wurtzite AlN in P63mc, Mg on Al's site next to interstitial H, net spin 1 μB at charge +1 and 0 μB at charge 0 by HSE (remark: such values missed their lab check) => effective phonon energy ħΩ in charge state +1, along the +1/0 configuration coordinate 49 meV, Franck–Condon shift d$_{FC}$ in charge state 0, from the geometry of charge state +1 0.79 eV, electron–phonon coupling strength (Huang–Rhys factor) in charge state 0, from the geometry of charge state +1 11, effective phonon energy ħΩ in charge state 0, along the +1/0 configuration coordinate 63 meV, FWHM at 0 K of the luminescence from electron capture by a centre of charge +1 0.59 eV